Task: estimate the r²SCAN+rVV10 result for tetragonal AuSn$_4$Te$_5$ (No. 139).
Answer: width of the photon-energy range with hyperbolic dispersion 0.00 eV and mean interband ε″ (800–2500 nm) 42

Q: What does r²SCAN give for orthorhombic Y$_2$PtCu$_3$ (No. 25)?
A: The width of the photon-energy range with hyperbolic dispersion is 0.00 eV and the mean interband ε″ (800–2500 nm) is 39.

Task: estimate the r²SCAN result for La2PtZn3Al4 (P-4m2).
Answer: width of the photon-energy range with hyperbolic dispersion 0.00 eV and mean interband ε″ (800–2500 nm) 29

Task: estimate the r²SCAN+rVV10 result for monoclinic Y$_5$Se$_7$ (No. 12).
Answer: width of the photon-energy range with hyperbolic dispersion 0.54 eV and mean interband ε″ (800–2500 nm) 3.6

Q: What does r²SCAN give for tetragonal ScMgGe$_2$ (No. 123)?
A: The width of the photon-energy range with hyperbolic dispersion is 0.00 eV and the mean interband ε″ (800–2500 nm) is 37.

Task: estimate the r²SCAN result for orthorhombic Y$_6$Rh$_5$Au (No. 65).
Answer: width of the photon-energy range with hyperbolic dispersion 0.00 eV and mean interband ε″ (800–2500 nm) 31

Task: estimate the r²SCAN result for monoclinic BaNi$_3$Ga$_2$ (No. 12).
Answer: width of the photon-energy range with hyperbolic dispersion 0.00 eV and mean interband ε″ (800–2500 nm) 32

Q: What does r²SCAN give for rhombohedral La$_2$Pd$_2$Cu$_{15}$ (No. 166)?
A: The width of the photon-energy range with hyperbolic dispersion is 0.00 eV and the mean interband ε″ (800–2500 nm) is 55.

Task: estimate the r²SCAN result for orthorhombic LaIr$_2$Al$_5$ (No. 71).
Answer: width of the photon-energy range with hyperbolic dispersion 0.00 eV and mean interband ε″ (800–2500 nm) 32

Q: What does r²SCAN give for hexagonal BaLaZn$_4$ (No. 191)?
A: The width of the photon-energy range with hyperbolic dispersion is 0.00 eV and the mean interband ε″ (800–2500 nm) is 32.

Task: estimate the r²SCAN result for tetragonal MgZr$_4$Au$_5$ (No. 123).
Answer: width of the photon-energy range with hyperbolic dispersion 0.00 eV and mean interband ε″ (800–2500 nm) 31

Task: estimate the r²SCAN result for hexagonal Sc$_3$P$_2$Te (No. 194).
Answer: width of the photon-energy range with hyperbolic dispersion 0.44 eV and mean interband ε″ (800–2500 nm) 12

Task: estimate the r²SCAN result for orthorhombic Ni$_2$PdP (No. 63).
Answer: width of the photon-energy range with hyperbolic dispersion 0.00 eV and mean interband ε″ (800–2500 nm) 36

Task: estimate the r²SCAN result for orthorhombic La$_2$Ni$_2$In (No. 65).
Answer: width of the photon-energy range with hyperbolic dispersion 0.00 eV and mean interband ε″ (800–2500 nm) 37

Q: What does r²SCAN give for Ni5Cu2Ga2 (C2/m)?
A: The width of the photon-energy range with hyperbolic dispersion is 0.00 eV and the mean interband ε″ (800–2500 nm) is 47.

Q: What does r²SCAN give for orthorhombic CaZnAl (No. 62)?
A: The width of the photon-energy range with hyperbolic dispersion is 0.00 eV and the mean interband ε″ (800–2500 nm) is 29.